Compound	Case	Functional	Remark	Surface stress along the cell's 5.04 Å edge (positive if tensile) [N/m]	Surface stress perpendicular to the cell's 5.04 Å edge (positive if tensile) [N/m]	Magnitude of the shear surface stress along the cell's 5.04 Å edge [N/m]
polar o-phase (Pca21) Hf0.5Zr0.5O2 (100) film with 5 layers of metal ions and vacuum on both sides	polarization along the c axis, alternating Hf/Zr layers, bare surfaces	r2SCAN+rVV10	not checked against measurements	1.02	0.93	0.20
free-standing (110) slab of tetragonal (P42/nmc) HfO2 with 4 cation layers	pristine surface, fixed symmetry, indexed using lattice parameters 3.6, 3.6 and 5.2 Å	r2SCAN+rVV10	not checked against measurements; keeps its phase only while its symmetry is held	4.29	4.36	0.02